Simulation summary

Ba2LiCuAs2 (space group Amm2) by DFT-HSE06 -> formation energy -0.92 eV per atom